Calculated properties

Compound	Case	Method	Remark	Result
a-Si3N4 with 4.3 NH2/nm² and 4.3 NH/nm²	dimethylbis(methylcyclopentadienyl)hafnium adsorbed on a full inhibitor layer of acetylacetone (enol) (bound by Hacac + NH2* → C5H7O2* + NH3; 3.4 per nm²), less one molecule per cell,, 10 Pa gas pressure, 1.16 nm² cell	transition-state theory on HSE06-D3(BJ)//r2SCAN+rVV10	not checked against measurements; one patch of a glass that a learned potential made; the slab has a lower form; with estimated vibrations	log10 of the equilibrium fractional coverage by the intact molecule, ignoring reactions (250 °C) -6.4
hydrogenated amorphous silicon carbon nitride (SiCN:H) with 21 at.% H (model composition Si46N32C26H28)	one He atom, bottleneck ring of one model cell (10 Si, 6 C, 4 N), center-to-nearest-atom distance 1.73 Å in the undisturbed glass, minimum contact distance 1.93 Å (He···H)	r2SCAN+rVV10	not checked against measurements; the glass is a bond-switching model	barrier to permeation (highest point of the easiest path through the glass, relative to the free gas) 0.20 eV; barrier to diffusion (highest point of the easiest path through the glass, relative to the lowest site) 0.22 eV; zero-point correction to the barrier to permeation 0.04 eV
bare Ru(0001) surface	reaction MoF6 → MoF5* + F*, lateral cell area: 1.01 nm²	rev-vdW-DF2//r2SCAN+rVV10	not checked against measurements	reaction energy (from the separated reactants to the adsorbed products, with the surface annealed) -2.03 eV
amorphous InGaZnO4 (a-InGaZnO4)	Zn atom (neighbours O at 1.92, 1.95 and 2.02 Å; nearest metal In at 2.84 Å; 1.87 Å from the defect) at an O vacancy (charge +1; the missing O was bonded to 3 In and 1 Zn; nearest metals In at 1.8 Å, Zn at 1.9 Å, In at 2.5 Å, In at 2.6 Å and Ga at 3.5 Å)	HSE06 on r2SCAN geometries	not checked against measurements; a learned potential made the glass; the isotropic part lacks core polarization; this form is never the stable one in HSE06	isotropic ⁶⁷Zn hyperfine coupling 115 MHz; principal ⁶⁷Zn hyperfine value (smallest in size) 103 MHz; principal ⁶⁷Zn hyperfine value (middle in size) 109 MHz; principal ⁶⁷Zn hyperfine value (largest in size) 133 MHz
amorphous indium gallium zinc oxide with an atomic ratio of In:Ga:Zn = 5:1:3	O atom (bonded to 4 In; 3.38 Å from the defect) at an O vacancy holding one H (charge -1; as H on metal; the missing O was bonded to 1 Ga and 2 Zn; nearest metals In at 1.6 Å, In at 1.8 Å, Zn at 1.9 Å, Zn at 3.5 Å and In at 3.6 Å)	r²SCAN	such values missed their lab check; a learned potential made the glass; it may ionize in a larger cell; metals trap two of the electrons, and in HSE06 such forms are almost never as stable as charge +1	quadrupole coupling C_Q of ¹⁷O 1.47 MHz; field-gradient asymmetry η 0.45
α-cristobalite SiO2(101) with 4.9 single silanols per nm²	reaction O-H* + GeCl4 → O-GeCl3* + HCl (first ligand exchange), 1.63 nm² cell	r2SCAN+rVV10	not checked against measurements	adsorption energy before reaction (negative if bound) -0.45 eV; reaction energy (from the separated reactants to the separated products) 0.03 eV; reaction energy (from the separated reactants to the adsorbed products, before desorption) -0.39 eV; desorption energy of the gaseous product 0.43 eV
gas-phase EI fragmentation SiF(OSiH3) + e⁻ → [Si(OSiH3)]⁺ + F + 2e⁻	-	CCSD(T)//ωB97X-D3(BJ)	not checked against measurements	thermochemical threshold energy at 0 K 12.78 eV
the gas-phase reaction Al(hfac)(CH3)2 → Al(CH3)2 + hfac	hfac: hexafluoroacetylacetonate	rev-vdW-DF2//PBE0-D3(BJ)	not checked against measurements	reaction enthalpy at 298 K 561.0 kJ/mol
Si(100)-(2×1), with one H on each dimer atom	reaction Si2H6 → SiH2(SiH3)* + H* (opening one of the surface's Si-Si bonds), 1.18 nm² cell, gas at 10 Pa	transition-state theory on r2SCAN+rVV10	this method missed its lab check on sticking probabilities; with estimated vibrations	log10 of the prefactor of the reaction from the adsorbed state in s⁻¹ (250 °C) 12.9; log10 of the rate constant of the reaction from the adsorbed state in s⁻¹ (250 °C) -8.9
gaseous Ni(O2CH)2	name: bis(formato)nickel	binary-encounter-Bethe (BEB) theory on Hartree-Fock orbitals with an ωB97M-V threshold	not checked against measurements; Hartree-Fock's electronic state may differ from DFT's; a ground state's spin is unsure	peak total electron-impact ionization cross section 11.1 Å²; electron energy at the peak of the ionization cross section 106 eV
antiparallel bilayer of HfS2 with its upper layer shifted 1/6 of the cell's long diagonal from AbC CbA stacking	at -2% biaxial strain, sites lettered from the bottom, anions in capitals, AbC AcB is at 1/3	r2SCAN+rVV10	not checked against measurements	energy relative to AbC AcB stacking 36.15 meV per unit cell; interlayer spacing between the facing atomic planes 3.347 Å; electrostatic potential step (vacuum above minus below) 11.2 mV
reaction Me-amd* → CH3NC(CH3)NCH2* + H* on Ni-terminated δ-Ni2Si(100) (axes b < a < c)	Me-amd: N,N'-dimethylacetamidinate	harmonic transition-state theory on r2SCAN+rVV10//rev-vdW-DF2	the same calculation in rev-vdW-DF2 missed its lab check on barriers	log10 of the forward rate constant in s⁻¹ (200 °C) 5.7; log10 of the forward rate constant in s⁻¹ (300 °C) 7.0; log10 of the forward rate constant in s⁻¹ (400 °C) 7.9; log10 of the backward rate constant in s⁻¹ (300 °C, per site at unit coverages) 7.0
single Cr atom on freestanding InSe monolayer with one Se vacancy in the top Se layer	-	rev-vdW-DF2 on r2SCAN+rVV10 geometries	not checked against measurements	barrier to pass through the sheet from its deepest site 1.54 eV
amorphous TiO2 with 4.1 OH per nm²	HfCl4 adsorbed on a full inhibitor layer of butanethiol (bound by BuSH + OH* → C4H9S* + H2O; 2.7 per nm²), 1.46 nm² cell	rev-vdW-DF2//r2SCAN+rVV10	not checked against measurements; one patch of a glass that a learned potential made	molecular adsorption energy (negative if bound) -1.67 eV
fourth transition state in the aqueous cleavage of the Si-N bond of Si(NH2)3-NHSiF3 (a cluster model of silicon nitride) by H3PO4	3 further explicit waters, etchant at 1 mol/L, associative path; at this point: Si-N breaks	ωB97M-V/SMD//B3LYP-D4	-	Si-N Wiberg bond order (bond to the leaving group) 0.17; intrinsic atomic orbital charge on the central Si 1.78 e; intrinsic atomic orbital charge on the leaving N -1.03 e
Ta(NtBu)(NEt2)3 adsorbed on amorphous Al2O3 with 7.2 F per nm²	molecular adsorption, coverage 0.45 nm⁻²	ωB97M-V//r2SCAN+rVV10	not checked against measurements; one small patch, and a learned potential made the glass; the surface is metastable, as it has a lower form; a bond of the surface opens	adsorption energy (negative if bound) -2.44 eV